Computed values

r²SCAN predicts that YTi5 (space group No. 189) has a V_zz at the Y nucleus of 3.93 ×10²¹ V/m² and an asymmetry parameter η of the Y EFG tensor of 0.23.

r²SCAN predicts that Nb2FeAl3 (space group No. 194) has a Nb 4d partial density of states at the Fermi level per eV per Nb atom of 0.51, a Fe 3d partial density of states at the Fermi level per eV per Fe atom of 0.55 and an Al 3p partial density of states at the Fermi level per eV per Al atom of 0.10.

HSE gives BaMg2MnH8 (space group No. 131) a calculated E_gap of 2.2 eV.

r²SCAN gives Hf2CuGe2 (space group No. 12) a germanium 4p occupation number per atom of 3.1 and a Ge 4p-band center vs. E_F (occupied states) of -3.81 eV.